DFT results

At the r2SCAN+rVV10 level, the ligand transfer F* + HCOOH → HCOO* + HF, which hands HCOO to a top Hf atom (originally bonded to 6 F) on amorphous form of HfF4 (cell area 1.39 nm²) (remark: one site of one small amorphous model) shows a zero-point correction to the activation barrier from the adsorbed state of -0.10 eV, a ZPE(TS) − ZPE(separated reactants) of -0.02 eV, a ZPE contribution to the adsorption energy of the unreacted adsorbed state of 0.08 eV and a difference in zero-point vibrational energy between the separated products and the separated reactants of -0.06 eV. At the ωB97M-V with measured sublimation enthalpies level, the reaction NiCp2(g) + HCHO(g) → Ni(s) + 2 CpH(g) + CO(g) (remark: this method missed its lab check) shows an enthalpy of reaction at 298 K of -0.75 eV.